Simulation summary

near-interface Si-O bond (regular, non-defective) in SiO2 on polar-face Al0.25Ga0.75N, 1.4 Å into the amorphous SiO2 from interface 2, the N face, (000-1), of Al0.25Ga0.75N against SiO2, total charge 0, reaction: Si-O + H2 → Si-H + H-O by r2SCAN+rVV10 + transition-state theory with a kT/h prefactor (remark: one path at one site in one model; the bonds that change differ from those named; the reactants have a lower arrangement; not checked against measurements) -> log10 of the zero-point-corrected forward rate per second (at 125 °C) -25.5, log10 of the zero-point-corrected forward rate per second (at 400 °C) -9.6
α-cristobalite SiO2(101) with a single-silanol density of 4.9 nm⁻², band of the bend of OH bonded to Si (mixed with the Si-O stretch of OH bonded to Si; motion of the slab's own bonds; the higher in wavenumber of 2 such; one mode per cell) at the reacting site before the step O-MoOCl3* + H2O → O-MoOCl2(OH)* + HCl (earlier: MoOCl4 binds at O-H and loses Cl as HCl), 1.6 nm² supercell by PBEsol (remark: such values missed their lab check in r2SCAN+rVV10) -> harmonic wavenumber 942 cm-1
wurtzite zinc oxide, chromium substituting for zinc, charge +1, spin 3/2, about Cs symmetry, nucleus: O with 1 Cr at 1.89 Å and 3 Zn at 2.04 Å, 1.89 Å from the atom with the most spin by r2SCAN on HSE06 geometries (remark: in a test radical the isotropic part was over 25% off the all-electron value) -> isotropic ¹⁷O hyperfine coupling a -0.78 MHz, axial ¹⁷O hyperfine coupling b (A∥ = a + 2b) 2.79 MHz
AlN, layered hexagonal, buckling suppressed by constraint, cation-site dopants Ga (16.7%) and Y (16.7%), fully relaxed Al32Ga8Y8N48 supercell, one special quasi-random structure by HSE06 on r2SCAN+rVV10 geometries (remark: not checked against measurements) -> highest filled level relative to the wurtzite phase's (aligned at the anions) 0.91 eV, lowest empty level relative to the wurtzite phase's (aligned at the anions) 0.03 eV
melt-quenched amorphous InGaZnO4 (quench rate 3 K/ps), O atom (bonded to 1 In, 1 Ga and 1 Zn; 2.57 Å from the defect) at an O vacancy (charge 0; the missing O was bonded to 1 In, 1 Ga and 1 Zn; nearest metals Zn at 1.5 Å, In at 1.6 Å, Ga at 2.6 Å, Ga at 3.3 Å and In at 3.7 Å) by HSE06 on r2SCAN geometries (remark: such values missed their lab check; a learned potential made the glass) -> quadrupole coupling C_Q of ¹⁷O 3.45 MHz
amorphous ternary oxide containing gallium and zinc in a mole ratio of 1 to 1, Zn atom (bonded to 4 O at 1.91 to 2.11 Å), no defects, quench #4 by r2SCAN (remark: such values missed their lab check; a learned potential made the glass) -> quadrupole coupling C_Q of ⁶⁷Zn -31.0 MHz, field-gradient asymmetry η 0.39
hydrogen at an interstitial site near the junction of orthorhombic-phase Hf0.5Zr0.5O2(100) and amorphous SiO2, 2.3 Å deep on the o-Hf0.5Zr0.5O2 side of interface 1, +1 charge state bonded to 1 O, -1 charge state bonded to 1 Si by HSE06 (remark: one site in one model; a metastable level; the H stays a proton, with its electrons on the stack's own atoms; its depth differs with its charge; this method missed its lab check) -> transition level above valence band of orthorhombic Hf0.5Zr0.5O2 (+1/0) 5.23 eV, transition level below conduction band of orthorhombic Hf0.5Zr0.5O2 (+1/0) 0.33 eV, transition level above valence band of amorphous SiO2 (+1/0) 5.83 eV, transition level below conduction band of amorphous SiO2 (+1/0) 1.64 eV, transition level above valence band of orthorhombic Hf0.5Zr0.5O2 (0/-1) 1.75 eV, transition level below conduction band of orthorhombic Hf0.5Zr0.5O2 (0/-1) 3.82 eV
a Ga vacancy with added H near the interface of pseudomorphic Al0.25Ga0.75N on GaN(0001), 4.2 Å into the Al0.25Ga0.75N from interface 1, the Ga face, (0001), of GaN against Al0.25Ga0.75N by HSE06 (remark: one site in one model; the defect moves or rebonds away from this site) -> net spin moment (charge state +4) 0.00 μB, length of the H atom's shortest bond, to N (charge state +4) 1.015 Å, intrinsic atomic orbital (IAO) charge of the H atom (charge state +4) 0.28 e
monolayer boron phosphide on a polar monolayer of CuInP2Se6, 2×2 on 1×1 cells, the polar layer strained to fit, as the polar layer's dipole switches from away from boron phosphide to toward it by r2SCAN+rVV10 (remark: not checked against measurements) -> change in energy -1.37 meV/Å², change in the electrostatic potential step (vacuum above minus below) 0.736 V, change in the valence band offset (boron phosphide's edge minus the polar layer's) -0.321 eV, change in the conduction band offset (boron phosphide's edge minus the polar layer's) -0.436 eV, change in the mean electrostatic potential at boron phosphide's atoms relative to the polar layer's 0.361 V
OH-terminated amorphous HfO2 (6.7 OH nm⁻²), band of the O-H stretch of hydrogen-bonded OH bonded to two Hf (one mode per cell) at the reacting site after the step O-H* + SiMe3(NMe2) → O-SiMe3* + HNMe2, 1.2 nm² supercell by PBEsol (remark: not checked against measurements; one small patch, and a learned potential made the glass; the product may have lower forms; rough, from few k-points) -> infrared intensity (per cell, summed over both in-plane directions) 1600 km/mol
zinc-blende gallium arsenide, arsenic vacancy next to selenium substituting for arsenic, total magnetization (μB): 0 for q = +2, 1 for q = +1 by r2SCAN (remark: one charge is never the lowest (negative U); the pair isn't bound at some charges; such values missed their lab check) -> relaxation energy (charge +2, from the geometry of charge +1) 0.51 eV, relaxation energy (charge +1, from the geometry of charge +2) 0.52 eV
amorphous In-Ga oxide (In:Ga = 1:2), Ga atom (bonded to 4 O; 3.63 Å from the defect) at an O vacancy with one H 3.4 Å away (charge +1; as H on metal; the missing O was bonded to 1 In and 3 Ga; the metals nearest to the vacant site are Ga at 1.8 Å, Ga at 2.0 Å, Ga at 2.2 Å, In at 2.7 Å and Ga at 3.3 Å) by HSE06 on r2SCAN geometries (remark: such values missed their lab check; a learned potential made the glass) -> quadrupole coupling C_Q of ⁷¹Ga -21.9 MHz
ZnTe (F-43m) with In on 3.12% of the Zn sites (5.6×10²⁰ cm⁻³), periodic array of neutral dopants, at the undoped r2SCAN+rVV10 lattice, no spin-orbit coupling by LAK on r2SCAN geometries (remark: not checked against measurements) -> magnetic moment per dopant 0.99 μB, magnetic moment on In 0.23 μB, magnetic moment on In's neighbors 0.42 μB
ZnF2(110), ligand transfer F* + SOCl2 → Cl* + SOFCl, which hands Cl to a top Zn atom (originally bonded to 5 F), 1.65 nm² cell by r2SCAN+rVV10 -> Bader charge of the reacting Zn atom at the transition state 1.45 e, Bader charge of the reacting F atom at the transition state -0.66 e, Bader charge of the reacting S atom at the transition state 1.96 e, Bader charge of the reacting Cl atom at the transition state -0.55 e
hydroxylated monoclinic ZrO2(-111), with 4.5 bridging OH per nm², reaction O-Zr(NMe2)3* → O-ZrH(NMe2)2* + MeN=CH2 (β-hydride elimination; following O-H* + Zr(NMe2)4 → O-Zr(NMe2)3* + HNMe2; the grafted Zr is bonded to two O of the surface), 1.33 nm² surface cell by r2SCAN+rVV10 (remark: so low a frequency is only rough) -> lower bound on the transition state's imaginary frequency 180 cm-1
cubic molybdenum (Mo) (Im-3m), solute element Sb at the (110)-oriented free surface, (5 4 -1) vicinal slab, no reconstruction, steps ∥ [1-11], terraces 11.5 Å across, 1 step-bound Sb adatom/8.1 Å of step by PBEsol (remark: converged only to about 0.04 eV) -> change in the work function from the clean surface's 0.04 eV
V_O + 2H defect close to the interface of Al2O3 on In0.5Ga0.5As(001) with cation termination, 0.1 Å beneath interface 1 in In0.5Ga0.5As, upper cation-terminated (001) In0.5Ga0.5As–Al2O3 interface by HISS (remark: one site in one model; one charge is only metastable; the same calculation in HSE06 missed its lab check) -> transition level above valence band of In0.5Ga0.5As (+2/+1) 1.16 eV
step MoF5* + SiI3* → MoF4* + SiFI3* on the Mo/Si-terminated (110) facet of tetragonal MoSi2 by r2SCAN+rVV10//rev-vdW-DF2 (remark: this method puts whole depositions too far uphill) -> reaction energy (each species adsorbed separately) -0.94 eV
HZO (HfZrO4) (P21), chromium interstitial defect, chemically ordered alloy by DD-RSH-CAM (remark: a lower state may be missing; less sure for a partly filled d or f shell; an unsure finite-size correction; this method missed its lab check) -> transition level above valence band (+5/+4) 0.36 eV, transition level below conduction band (+5/+4) 6.37 eV
homogeneous gas-phase protolytic reaction between Al(CH3)F2 and HF producing AlF3 and CH4 by transition-state theory with Eckart tunneling on r2SCAN-D4//ωB97X-D3(BJ) (remark: the same calculation in ωB97M-V missed its lab check on rates; overstated, as the saddle lies below the reactants) -> log10 of the rate constant in cm³ molecule⁻¹ s⁻¹ (100 °C, high-pressure limit) -9.3, log10 of the rate constant in cm³ molecule⁻¹ s⁻¹ (200 °C, high-pressure limit) -9.5, log10 of the rate constant in cm³ molecule⁻¹ s⁻¹ (300 °C, high-pressure limit) -9.9, log10 of the rate constant in cm³ molecule⁻¹ s⁻¹ (400 °C, high-pressure limit) -10.3
amorphous multicomponent oxide with In, Ga and Zn cations in a mole ratio of 2:3:1, Zn atom (bonded to 3 O and 1 H; to 4 O without the defect; 1.72 Å from the defect) at an O vacancy with one H 2.0 Å away (charge -1; as H on metal; the missing O was bonded to 1 In and 2 Ga; the metals nearest to the vacant site are In at 1.5 Å, Ga at 2.0 Å, Ga at 2.6 Å, Zn at 3.3 Å and Ga at 3.4 Å) by r2SCAN (remark: not checked against measurements; a learned potential made the glass; it may ionize in a larger cell; metals trap two of the electrons, and in HSE06 such forms are almost never as stable as charge +1; without the cell's charged background, about 0.2 eV higher per unit of positive charge; with the core hole its sign may differ) -> initial-state Zn 1s binding-energy shift (relative to its element's mean in the defect-free film) -0.39 eV, initial-state Zn 1s binding-energy shift (relative to the same atom without the defect) -0.08 eV
NH3* → NH2* + H* on Ru(0001) at a MeCp precoverage of 1.9 nm⁻², 1.59 nm² surface supercell by RPBE//rev-vdW-DF2 (remark: not checked against measurements) -> reaction energy (each species adsorbed separately) -0.14 eV
β-Si3N4(0001) with surface group densities of 6.0 nm⁻² for NH2 and 6.0 nm⁻² for NH, etch step (*N)2(*NH)SiH + HF(g) → (*N)2(*NH)SiF + H2(g) (HF replacing H), 1.50 nm² supercell by RPBE//r2SCAN+rVV10 (remark: not checked against measurements) -> adsorption energy before reaction (negative if bound) -0.42 eV
a Si vacancy near the interface of SiO2 on relaxed Si0.25Ge0.75(001), 1.0 Å into the Si0.25Ge0.75 from interface 1, at a site bonded to 1 Ge + 1 O + 2 Si by HISS (remark: one site in one model; a nearby site is lower; a lower state of another sort isn't counted; includes a wider rearrangement of the stack; its rebonding leaves an atom further out short of a bond; not converged with the cell's size; the same calculation in HSE06 missed its lab check) -> effective correlation energy U (charge -1) 0.75 eV
Al(CH3CH(CH2)CH3)Br2/Al-terminated D0₂₃-ZrAl3(110) by rev-vdW-DF2 (remark: this method missed its lab check on binding energies) -> harmonic free energy of adsorption at 10 Pa (200 °C) -0.79 eV, harmonic free energy of adsorption at 10 Pa (300 °C) -0.50 eV, harmonic free energy of adsorption at 10 Pa (400 °C) -0.22 eV
cubic silicon (Si) (Fd-3m), cadmium replacing silicon at the Shockley partial of 30° character, Burgers vector 1/6⟨112⟩, line along ⟨110⟩, glide plane (111), core structure: glide set, with its core atoms paired along the line, one defect per 15.4 Å of line by r2SCAN (remark: this method missed its lab check) -> binding energy to the dislocation (positive if they attract, Fermi level at mid-gap, charge 0 at the core and -1 in the bulk) 1.16 eV, binding energy to the dislocation (positive if they attract, charge 0) 1.24 eV, binding energy to the dislocation (positive if they attract, charge -1) 0.95 eV
β-ZrF4(100) slab with one ZrF4 unit added, reaction Zr* + 4 F* + 2 SiH4(g) → ZrH2F2(g) + 2 SiH3F(g) at the added Zr atom (originally bonded to 6 F), surface unit cell of 1.54 nm² by HSE06-D3(BJ)//r2SCAN+rVV10 (remark: r2SCAN+rVV10 missed its lab check on which materials etch) -> overall reaction energy per atom removed 3.89 eV
amorphous ternary oxide containing indium and gallium in a mole ratio of 1 to 1, O atom (bonded to 2 In and 1 Ga; 3.17 Å from the defect) at an O vacancy holding one H (charge +1; as H on metal; the missing O was bonded to 1 In and 2 Ga; nearest metals Ga at 1.6 Å, In at 2.2 Å, Ga at 2.8 Å, In at 3.4 Å and Ga at 3.6 Å) by r2SCAN (remark: such values missed their lab check; a learned potential made the glass; includes a lasting rearrangement of the glass) -> quadrupole coupling C_Q of ¹⁷O 5.20 MHz, field-gradient asymmetry η 0.18
Ir(111) slab with a p(2×2) array of O adatoms in threefold fcc positions (¼ monolayer), Si atom (bonded to 3 H and N) of intact adsorbed SiH3(NEt2), adsorption density 0.98 nm⁻² by r2SCAN ΔSCF on r2SCAN+rVV10 geometries (remark: not checked against measurements; at best metastable, as a reacted form is lower) -> core-level Si 2p3/2 binding-energy shift (relative to Si bonded to 3 H and N in gaseous SiH3(NEt2), after adding the adsorbate-free surface's work function) -0.14 eV, initial-state part of the Si 2p3/2 shift (relative to Si bonded to 3 H and N in gaseous SiH3(NEt2), after adding the adsorbate-free surface's work function) 1.64 eV, final-state (screening) part of the Si 2p3/2 shift (relative to Si bonded to 3 H and N in gaseous SiH3(NEt2), after adding the adsorbate-free surface's work function) -1.78 eV
CH3C(CH2)CH3 adsorbed on Al-terminated θ-CuAl2(001) precovered with 2.7 (Cp) per nm², 1.83 nm² surface supercell by r2SCAN+rVV10//rev-vdW-DF2 (remark: the same calculation in rev-vdW-DF2 missed its lab check on clean surfaces; the clean surface's cell may differ in width; it binds differently on the clean surface) -> change in adsorption energy from the clean surface (positive if weaker) 0.55 eV
the reaction Co(CH3N(CH3)CH2CHN(CH3)CH3)Cl2* → CoCl2* + CH3N(CH3)CH2CHN(CH3)CH3* on Co(0001) by optB88-vdW//rev-vdW-DF2 (remark: the same calculation in rev-vdW-DF2 missed its lab check) -> activation barrier from the adsorbed reactant 0.10 eV
tetragonal (P42/nmc) HfO2 with Sc on 3.12% of the cation sites and V on 3.12% of the cation sites, stress-free, one quasi-random Hf30ScVO64 cell by r2SCAN+rVV10 (remark: the cell is held, and may deform if free) -> effective polar phonon frequency 161 cm-1